Calculated properties

formula & space group & system & method & remark & theoretical band gap [eV] & experiment \\
\hline
Ni2AlGe & P4/mmm & - & HISS & - & 0.00 & - \\
ZrGe2O6 & P-31m & - & revPBE0 & - & 6.14 & - \\
antiperovskite Ca3SnO & - & - & TASK & - & 0.61 & - \\
Sn3Ge2C & I-4m2 & +1% uniaxial strain along [001] & PBEsol & - & 0.00 & - \\
PtHgS2 & P3m1 & - & GW (G0W0@HSE06) & - & 1.45 & - \\
ordered ZnSn0.5Ge0.5N2 & I-4 & +1% uniaxial strain along [001] & LDA & - & 0.81 & - \\
Ca2LaNbO6 & C2/m & - & r2SCAN & - & 3.47 & - \\
Pt3In & Cmmm & - & LDA & - & 0.00 & Pt3In (Cu3Au type, Pm-3m): band gap = 0 eV (a metal, no gap) \\
BiSbTe2S & P2/m & - & HSE03 & - & 0.48 & - \\
ordered InAs0.75Sb0.25 & R3m & - & r2SCAN50 & - & 1.74 & - \\
YIr & P6_3/mmc & - & HSE06 & doubtful: it relaxed to a cell whose proportions differ from the given one's by over 8% & 0.00 & - \\
ordered MgS0.75Te0.25 & R3m & - & HSE06 & - & 2.10 & - \\